Computed values

| Formula | System | Method | Remark | Result |
|---|---|---|---|---|
| Y-doped tetragonal (P42/nmc) HfO₂ with Y on 6.25% of cation sites and compensating vacancies on 1.56% of O sites | ε_xx = ε_yy = +3% referred to the polar phase's (111) plane, this phase's own lowest-energy orientation, one SQS realization, Hf₃₀Y₂O₆₃ | GGA-PBEsol | the same calculation in r2SCAN+rVV10 missed its lab check; the tetragonal cell is distorted, and is tetragonal only on average | direction-averaged clamped-strain static permittivity 28.8; zero-frequency out-of-plane permittivity, strain-clamped, with the fourfold axis roughly 55° from the film normal 24.0; lowest principal low-frequency permittivity at constant strain, electronic plus ionic 20.5; intermediate principal component of the static permittivity tensor (clamped) 29.5; largest principal static dielectric constant at fixed strain 36.5 |
| monoclinic (P21/c) Hf0.5Zr0.5O2 with Cd on 6.25% of the cation sites and compensating vacancies on 3.12% of the O sites | stress-free, one quasi-random Hf15Zr15Cd2O62 cell | LDA | - | direction-averaged clamped-strain static permittivity 18.0; lowest principal low-frequency permittivity at constant strain, electronic plus ionic 15.1; intermediate principal component of the static permittivity tensor (clamped) 18.9; largest principal static dielectric constant at fixed strain 20.0 |